DFT results

Task: estimate the ωB97M-V/C-PCM//B3LYP-D4 result for the SiF₃-Si(SiH₃)₂GeH₃/H2O etch reaction (SiGe cluster model, Si-Si bond breaking, aqueous) (microsolvated by 3 additional waters, in pure water, associative channel, not the lowest located) (remark: this method missed its lab check).
Answer: Gibbs energy barrier at 25 °C (largest rise from the reactants or any minimum reached first) 91.4 kJ/mol

Task: estimate the PBE0-D3(BJ)/SMD//B3LYP-D4 result for HF₂⁻-mediated Si–O bond scission in the SiO₂ model cluster SiF₃-OSi(OH)F₂ in water (extra explicit waters: 3, etchant: 1 M, mechanism: associative) (remark: this method missed its lab check).
Answer: Gibbs energy barrier at 25 °C (largest rise from the reactants or any minimum reached first, even off the path) 30.1 kJ/mol and log10 of the Eyring rate per bond in s⁻¹ (25 °C, 1 mol/L of etchant) 7.5

Task: estimate the PBE0-D3(BJ)/SMD//B3LYP-D4 result for the breaking of the Ge-Se bond in a cluster model of GeSe, GeH₂(OH)-SeGeH₃, on reaction with HF in the aqueous phase (extra explicit waters: 3, etchant: 1 M, mechanism: associative) (remark: this method missed its lab check).
Answer: Gibbs energy barrier at 25 °C (largest rise from the reactants or any minimum reached first) 63.9 kJ/mol and log10 of the Eyring rate per bond in s⁻¹ (25 °C, 1 mol/L of etchant) 1.6

Task: estimate the PBE0-D3(BJ)/SMD//B3LYP-D4 result for the hydrolysis of the Si–O bond of Si(CH₃)₂(OH)-OH (a low-k organosilicate cluster model) in aqueous solution (direct reaction in pure water with no adduct, 3 more waters included explicitly, alternative to the lowest route found) (remark: this method missed its lab check).
Answer: Gibbs energy barrier at 25 °C (largest rise from the reactants or any minimum reached first) 136.6 kJ/mol

Task: estimate the r2SCAN-D4/SMD//B3LYP-D4 result for the cleavage by aqueous HF of the Ti–N bond in a TiF₃-NH₂ cluster modeling the oxidized surface of titanium nitride (3 added explicit waters, c(etchant) = 1 mol/L, via initial addition of the new group to the metal) (remark: this method missed its lab check; the metal has fewer neighbors than in many solids, so may react far more easily than its film; the metal may hold too few waters; ωB97M-V's barriers on metals are below measured ones).
Answer: Gibbs energy barrier at 25 °C (largest rise from the reactants or any minimum reached first) 60.2 kJ/mol and log10 of the Eyring rate per bond in s⁻¹ (25 °C, 1 mol/L of etchant) 2.3

Task: estimate the r2SCAN-D4/SMD//B3LYP-D4 result for the aqueous oxidation of the Si-H bond of SiF₃-H by H₂O₂ with F⁻ (stepwise oxidation mechanism, with 3 additional explicit waters, etchant as a preformed complex at 1 M) (remark: this method missed its lab check).
Answer: Gibbs energy barrier at 25 °C (largest rise from the reactants or any minimum reached first, even off the path) 56.2 kJ/mol and log10 of the Eyring rate per bond in s⁻¹ (25 °C, 1 mol/L of preassociated etchant) 2.9

Task: estimate the r2SCAN-D4/SMD//B3LYP-D4 result for the aqueous oxidation of the Si-Si bond of Si(OH)3-SiH2SiH3 (a cluster model of silicon) by HO2⁻ (3 further explicit waters, etchant at 1 mol/L, multistep oxidation) (remark: this method missed its lab check).
Answer: Gibbs energy barrier at 25 °C (largest rise from the reactants or any minimum reached first) 35.1 kJ/mol and log10 of the Eyring rate per bond in s⁻¹ (25 °C, 1 mol/L of etchant) 6.7

Task: estimate the LC-ωPBE-D3(BJ)/SMD//B3LYP-D4 result for the aqueous cleavage of the Zr-O bond of Zr(OH)3-OZr(OH)3 (a cluster model of ZrO2) by F⁻ (no further explicit waters, etchant at 1 mol/L, an alternative to the lowest path found, a path on which the metal first binds the new group) (remark: this method missed its lab check; the metal has fewer neighbors than in many solids, so may react far more easily than its film; the metal may hold too few waters; with so few waters the barrier may be far off; ωB97M-V's barriers on metals are below measured ones; forms with a further bridge, which can be much lower, were left out).
Answer: Gibbs energy barrier at 25 °C (largest rise from the reactants or any minimum reached first) 94.5 kJ/mol

Task: estimate the PBE0-D3(BJ)/SMD//B3LYP-D4 result for the breaking of the Si-O bond in a cluster model of SiO₂, Si(OSiH₃)F₂-OSiH₃, on reaction with H₃PO₄ in the aqueous phase (extra explicit waters: 6, etchant: 1 M, mechanism: associative) (remark: this method missed its lab check).
Answer: Gibbs energy barrier at 25 °C (largest rise from the reactants or any minimum reached first) 69.1 kJ/mol and log10 of the Eyring rate per bond in s⁻¹ (25 °C, 1 mol/L of etchant) 0.7

Task: estimate the LC-ωPBE-D3(BJ)/SMD//B3LYP-D4 result for the wet chemical oxidation of the Al-Sb bond in AlSb (cluster model Al(OH)₂(H₂O)-SbH₂) by aqueous H₂O₂ (+3 explicit H₂O, c(etchant) = 1 mol/L, stepwise oxidation, alternative to the most favorable path found) (remark: this method missed its lab check; the metal has fewer neighbors than in many solids, so may react far more easily than its film; the metal may hold too few waters; ωB97M-V's barriers on metals are below measured ones).
Answer: Gibbs energy barrier at 25 °C (largest rise from the reactants or any minimum reached first) 69.4 kJ/mol

Q: What does PBE0-D3(BJ)/SMD//B3LYP-D4 give for H₃O⁺-mediated Al–N bond hydrolysis in AlF₂(H₂O)–NHAl(OH)₂(H₂O) (AlN cluster model) in aqueous solution (3 more waters included explicitly, 1 mol dm⁻³ etchant, proceeds by hydrolysis) (remark: this method missed its lab check; the metal has fewer neighbors than in many solids, so may react far more easily than its film; the metal may hold too few waters; ωB97M-V's barriers on metals are below measured ones; forms with a further bridge, which can be much lower, were left out)?
A: The Gibbs energy barrier at 25 °C (largest rise from the reactants or any minimum reached first) is 60.5 kJ/mol and the log10 of the Eyring rate per bond in s⁻¹ (25 °C, 1 mol/L of etchant) is 2.2.

Task: estimate the LC-ωPBE-D3(BJ)/SMD//B3LYP-D4 result for the oxidation of the Ge–H bond in the Ge cluster model Ge(GeH₃)₂F-H by H₂O₂ in aqueous solution (+3 explicit H2O, 1 M etchant, 1-step oxidation, alternative to the lowest route found) (remark: this method missed its lab check; ωB97M-V's barriers for Ge and SiGe are far above those from measured etch rates).
Answer: Gibbs energy barrier at 25 °C (largest rise from the reactants or any minimum reached first) 171.2 kJ/mol